DFT results

Zn<sub>2</sub>GaAl<sub>3</sub>O<sub>8</sub> (No. 8)
functional: MACE-MPA-0+D3(BJ) (machine-learned potential)
shear modulus (VRH average): 67.76 GPa
Hill-averaged Young's modulus: 181.6 GPa
polycrystalline Poisson's ratio ν (Hill average): 0.340
polycrystalline longitudinal sound velocity: 7.661 km/s
v<sub>t</sub> (polycrystal): 3.769 km/s
Θ<sub>D</sub> (elastic): 581.4 K

WMoGe<sub>2</sub>Si<sub>2</sub> (No. 38), +3% isotropic strain within the (001) plane
functional: r²SCAN
strain energy: 34.55 meV/atom
⟨σ<sub>∥</sub>⟩ (tension positive): 12.25 GPa

Mo<sub>2</sub>SeS<sub>3</sub>, two-dimensional (2D) nanosheet, uniaxial strain of +1.6% parallel to the shortest primitive vector, no Poisson relaxation
functional: GGA-PBEsol
VBM depth below vacuum: 5.81 eV

TiFeCl<sub>6</sub> (No. 146)
functional: rVV10
enthalpy of formation: -1.44 eV/atom

SiGeAs<sub>2</sub>O (No. 4)
functional: r²SCAN
average electron effective mass: 0.38 m0

HfNbCSi (No. 160)
functional: r²SCAN
enthalpy of formation: -0.61 eV/atom

CuAlTi<sub>2</sub>O<sub>6</sub> (No. 146)
functional: rigid-ion Morse (force field)
atomic volume: 9.5 Å3/atom

YSbI<sub>6</sub> (No. 146)
functional: PET-MAD-S 1.6+D3(BJ) (machine-learned potential)
atomic volume: 41.7 Å3/atom

Zr<sub>3</sub>Si<sub>3</sub>N<sub>8</sub> (No. 146), -2.4% isotropic strain within the (0001) plane
functional: PET-OMat-S (machine-learned potential)
strain energy: 11.99 meV/atom
⟨σ<sub>∥</sub>⟩ (tension positive): -7.034 GPa

TaMoN<sub>2</sub> (No. 12), uniaxial [010] strain of -2.4%
functional: GGA-PBEsol
mean density of states in a window of roughly ±0.4 eV centred on E<sub>F</sub>: 0.380 states/eV per atom

rutile titanium dioxide (No. 136)
functional: GW (G0W0@PBE)
calculated electronic band gap: 3.16 eV
observed: band gap = 3.0 eV (rutile)

SnGe<sub>3</sub>Se<sub>4</sub> (No. 6)
functional: rev-vdW-DF2
calculated electronic band gap: 0.57 eV

HgZrH<sub>6</sub> (No. 166)
functional: GGA-PBEsol
mean density of states in a window of roughly ±0.2 eV centred on E<sub>F</sub>: 0.202 states/eV per atom

BaTiO2S (Pmm2)
functional: GGA-PBEsol
atomic volume: 17.3 Å3/atom

Mo<sub>2</sub>Se<sub>3</sub>Te (No. 156), +1.5% (0001) biaxial strain, out-of-plane dimension fixed
functional: r²SCAN
average electron effective mass: 0.71 m0

MnTiO3 (R3c)
functional: mBJ
calculated electronic band gap: 1.73 eV

FeSbAs (Pmn21), -0.5% biaxial strain in the (001) plane
functional: GGA-PBE
unit cell dimension a: 3.031 Å
lattice parameter b: 5.534 Å
cell parameter along the c axis: 6.277 Å
mass density: 7.965 g/cm3
⟨d<sub>NN</sub>⟩: 2.436 Å
min. Fe–1NN distance: 2.380 Å

Ag12Sn3Sb (Pmm2), -3% uniaxial strain along [100]
functional: r²SCAN
unit cell dimension a: 4.656 Å
lattice parameter b: 6.158 Å
cell parameter along the c axis: 10.53 Å
mass density: 9.746 g/cm3
⟨d<sub>NN</sub>⟩: 2.908 Å
min. Ag–1NN distance: 2.890 Å

Sn<sub>7</sub>Si (No. 8)
functional: PET-MAD-S 1.6 (machine-learned potential)
atomic volume: 33.4 Å3/atom

1T-hafnium diselenide (No. 164), uniaxial [11-20] strain of -1.6%
functional: PET-MAD-S 1.6+D3(BJ) (machine-learned potential)
remark: without LO-TO splitting
highest Γ-point phonon frequency: 235 cm^-1

K<sub>2</sub>Ni<sub>4</sub>O<sub>7</sub> (No. 162)
functional: PBE+U
atomic volume: 12.0 Å3/atom

Ba2ZnAsBi (Ima2), +0.8% uniaxial strain along [100]
functional: MACE-MPA-0 (machine-learned potential)
atomic volume: 35.1 Å3/atom

CoNi<sub>3</sub> (No. 139), uniaxial [001] strain of +3%
functional: GGA-PBEsol
net spin moment: 0.89 μB per atom
observed: unstrained Co0.25Ni0.75 (alloy, fcc, Fm-3m): saturation moment per atom = 0.876 μB (298 K)

Mg<sub>4</sub>CdHgAs<sub>4</sub> (No. 6)
functional: HSE06@PBE
calculated electronic band gap: 0.65 eV